DFT results

Within HISS, O_i point defect near the interface of a-Al<sub>2</sub>O<sub>3</sub> on a-InGa<sub>3</sub>Zn<sub>2</sub>O<sub>8</sub> (z = 2.9 Å into a-Al<sub>2</sub>O<sub>3</sub> (z = 0 at interface 2), nearest bonded atoms 4 Al at q = +2 and 3 Al at q = -2) (remark: one site in one model; a metastable level in HSE06; the glass itself may hold the carrier; the same calculation in HSE06 missed its lab check) is found to have a defect level (+1/0) above E<sub>V</sub> of a-InGa<sub>3</sub>Zn<sub>2</sub>O<sub>8</sub> of 0.97 eV.